Computed values

1. KSn(SO4)F [P-1]: HSE06 theoretical band-gap energy 4.93 eV
2. GaPt3Mg2 [R-3m, No. 166]: r2SCAN 11 component of the elastic stiffness tensor in Voigt notation 278 GPa, 12 component of the elastic stiffness tensor in Voigt notation 97.1 GPa, 13 component of the elastic stiffness tensor in Voigt notation 89.4 GPa, 33 component of the elastic stiffness tensor in Voigt notation 280 GPa, 44 component of the elastic stiffness tensor in Voigt notation 46.4 GPa, 14 component of the elastic stiffness tensor in Voigt notation 15.9 GPa